Computed values

| Compound | Space group | Theory | Remark | Result | experimental value |
|---|---|---|---|---|---|
| YScAl2N4 | Pmm2 | GGA-PBE | - | ρ_calc 4.624 g/cm3; ⟨d_NN⟩ 2.115 Å; lattice constant a 3.082 Å; b-axis lattice constant 4.591 Å; c lattice constant 6.190 Å; mean Al–neighbor distance (6 nearest neighbors) 2.156 Å | - |
| GaAlO3 | R32 | GGA-PBEsol | - | ρ_calc 5.262 g/cm3; ⟨d_NN⟩ 1.896 Å; lattice constant a 4.891 Å; c lattice constant 13.23 Å; mean Ga–neighbor distance (6 nearest neighbors) 1.997 Å | - |
| Fe₄MnPdPt₂Ni₈ | Fmm2, orthorhombic | GGA-PBEsol | - | ρ_calc 11.01 g/cm3; ⟨d_NN⟩ 2.487 Å; lattice constant a 7.214 Å; b-axis lattice constant 7.227 Å; c lattice constant 14.41 Å; mean Pd–neighbor distance (12 nearest neighbors) 2.586 Å | - |
| CsRbK2Nb4O12 | I4/mmm | r²SCAN | - | ρ_calc 5.420 g/cm3; ⟨d_NN⟩ 2.183 Å; lattice constant a 8.079 Å; c lattice constant 8.074 Å; mean Rb–neighbor distance (12 nearest neighbors) 2.856 Å; mean Cs–neighbor distance (12 nearest neighbors) 2.886 Å | - |
| As₄S₄TeSe | Imm2, orthorhombic | r2SCAN+D3(BJ) | - | ρ_calc 3.731 g/cm3; ⟨d_NN⟩ 2.331 Å; lattice constant a 6.295 Å; b-axis lattice constant 6.363 Å; c lattice constant 14.10 Å; mean Te–neighbor distance (2 nearest neighbors) 2.703 Å | - |
| Sn3Ge5Si4C4 | Cm | r²SCAN | - | ρ_calc 5.510 g/cm3; ⟨d_NN⟩ 2.126 Å; lattice constant a 9.962 Å; b-axis lattice constant 6.212 Å; c lattice constant 8.568 Å; angle β between the conventional lattice vectors a and c 90.23 degrees | - |
| NbMoW₂Se₈ | Pmm2, orthorhombic | r2SCAN+D3(BJ) | - | ρ_calc 7.896 g/cm3; ⟨d_NN⟩ 2.535 Å; lattice constant a 3.342 Å; b-axis lattice constant 12.92 Å; c lattice constant 5.787 Å; mean Mo–neighbor distance (6 nearest neighbors) 2.537 Å | - |
| Ti4Ta2NbVSi8 | Cmmm | GGA-PBE | - | ρ_calc 6.396 g/cm3; ⟨d_NN⟩ 2.567 Å; lattice constant a 7.103 Å; b-axis lattice constant 8.986 Å; c lattice constant 7.500 Å; mean V–neighbor distance (12 nearest neighbors) 2.746 Å | - |
| AlInN2 | P4/mmm | GGA-PBEsol | - | ρ_calc 6.586 g/cm3; ⟨d_NN⟩ 2.204 Å; mean Al–neighbor distance (6 nearest neighbors) 2.204 Å; mean In–neighbor distance (6 nearest neighbors) 2.204 Å | - |
| Lu4ScGaAl2O12 | R3 | GGA-PBEsol | - | ρ_calc 7.701 g/cm3; ⟨d_NN⟩ 1.999 Å; lattice constant a 5.318 Å; c lattice constant 28.01 Å; mean Ga–neighbor distance (6 nearest neighbors) 2.067 Å; mean Sc–neighbor distance (6 nearest neighbors) 2.134 Å | - |
| Ba4HF3Cl4 | I-42m | GGA-PBE | - | ρ_calc 4.305 g/cm3; ⟨d_NN⟩ 2.869 Å; lattice constant a 6.281 Å; c lattice constant 14.64 Å; mean F–neighbor distance (4 nearest neighbors) 2.680 Å; mean H–neighbor distance (4 nearest neighbors) 2.684 Å | - |
| Sr5Ta2Nb2O15 | P-3m1 | GGA-PBEsol | - | ρ_calc 6.455 g/cm3; ⟨d_NN⟩ 2.050 Å; lattice constant a 5.639 Å; c lattice constant 11.45 Å; mean Sr–neighbor distance (12 nearest neighbors) 2.827 Å | - |
| CsKNa₂Se₂ | P4̄m2, tetragonal | r²SCAN | - | ρ_calc 2.868 g/cm3; ⟨d_NN⟩ 3.253 Å; mean K–neighbor distance (4 nearest neighbors) 3.189 Å; mean Cs–neighbor distance (4 nearest neighbors) 3.380 Å | - |
| YAl₄N₅ | Immm, orthorhombic | GGA-PBEsol | - | ρ_calc 4.584 g/cm3; ⟨d_NN⟩ 2.032 Å; lattice constant a 2.950 Å; b-axis lattice constant 4.393 Å; c lattice constant 14.92 Å; mean Al–neighbor distance (6 nearest neighbors) 2.103 Å | - |
| Y₂In₂Sc₄AlGa₃N₁₂ | C2, monoclinic | GGA-PBE | - | ρ_calc 5.822 g/cm3; ⟨d_NN⟩ 2.162 Å; lattice constant a 10.59 Å; b-axis lattice constant 9.557 Å; c lattice constant 5.644 Å; angle β between the conventional lattice vectors a and c 98.22 degrees | - |
| ZnMnTe₂ | P312, trigonal | GGA-PBE | not the ground state | ρ_calc 6.475 g/cm3; ⟨d_NN⟩ 2.875 Å; lattice constant a 7.133 Å; c lattice constant 6.556 Å; mean Zn–neighbor distance (6 nearest neighbors) 2.904 Å | - |
| Pb₂ZrRuO₆ | I4/m, tetragonal | GGA-PBEsol | - | ρ_calc 8.976 g/cm3; ⟨d_NN⟩ 2.117 Å; lattice constant a 5.663 Å; c lattice constant 8.108 Å; mean Pb–neighbor distance (12 nearest neighbors) 2.849 Å | - |
| Si₂GeP₄ | P2₁/m, monoclinic | GGA-PBE | - | ρ_calc 2.644 g/cm3; ⟨d_NN⟩ 2.278 Å; lattice constant a 9.791 Å; b-axis lattice constant 3.743 Å; c lattice constant 9.948 Å; angle β between the conventional lattice vectors a and c 119.5 degrees | - |
| CsRbSBr₃I₃ | R3m, rhombohedral | GGA-PBEsol | - | ρ_calc 4.533 g/cm3; ⟨d_NN⟩ 2.863 Å; lattice constant a 7.737 Å; c lattice constant 18.46 Å; mean Cs–neighbor distance (12 nearest neighbors) 3.838 Å; mean Rb–neighbor distance (12 nearest neighbors) 3.837 Å | - |
| B2 LiMg | Pm-3m | GGA-PBE | - | ρ_calc 1.284 g/cm3; ⟨d_NN⟩ 2.972 Å; mean Mg–neighbor distance (12 nearest neighbors) 3.125 Å | - |
| MgZnSi₂O₆ | C2/c, monoclinic | GGA-PBEsol | - | ρ_calc 3.666 g/cm3; ⟨d_NN⟩ 1.702 Å; lattice constant a 9.684 Å; b-axis lattice constant 9.123 Å; c lattice constant 5.302 Å; angle β between the conventional lattice vectors a and c 110.7 degrees | - |
| hexagonal potassium antimonide | - | r²SCAN | - | ρ_calc 2.305 g/cm3; ⟨d_NN⟩ 3.546 Å; lattice constant a 6.076 Å; c lattice constant 10.77 Å; mean K–neighbor distance (9 nearest neighbors) 3.842 Å | density = 2.35 g/cm³ (Na3As type), a = 6.03, c = 10.69 Å (α) |
| SnSi7Ge3C5 | Cm | DFT-LDA | - | ρ_calc 4.394 g/cm3; ⟨d_NN⟩ 2.008 Å; lattice constant a 11.89 Å; b-axis lattice constant 6.914 Å; c lattice constant 6.519 Å; angle β between the conventional lattice vectors a and c 123.2 degrees | - |
| Ca₁₀ZnCdO₁₂ | C2/m, monoclinic | r²SCAN | - | ρ_calc 3.960 g/cm3; ⟨d_NN⟩ 2.345 Å; lattice constant a 11.67 Å; b-axis lattice constant 6.741 Å; c lattice constant 10.05 Å; angle β between the conventional lattice vectors a and c 125.1 degrees | - |